{"formula": "diffusion of the Ni self-interstitial along the (111) twin boundary in MnP-type NiSi", "xc": "DFT (r2SCAN)", "remark": "not checked against measurements", "E_seg relative to the same defect in bulk NiSi (negative = bound) [eV]": -1.17}